First-principles data

[r2SCAN+rVV10] Ge3In4PbTe4 [Pm], (001) biaxial strain, ε∥ = +2.25%, ε⊥ = 0: E(ε) − E(0) = 8.285 meV per atom, mean in-plane stress (negative in compression) = 1.754 GPa
[MACE-MPA-0 (machine-learned potential)] Pb4S3Se2Sn [I4/mmm], (110) in-plane biaxial strain of +1.2%: E(ε) − E(0) = 2.788 meV per atom, mean in-plane stress (negative in compression) = 1.274 GPa